{"formula": "Sc4Zn3In", "sg": "R-3m", "xc": "r2SCAN, harmonic", "r2SCAN rms vibrational amplitude of Zn per Cartesian direction at 298 K [Å]": 0.110}